{"compound": "tetragonal Ba₂Ca₄HfO₈", "space_group": "I4/mmm", "method": "DFT-LDA", "remark": "doubtful: the cell and its end members may not have kept one structure", "enthalpy of mixing ΔH_mix from the Fm3̄m end members Ba₆HfO₈ and Ca₆HfO₈ [meV per atom]": 158.4}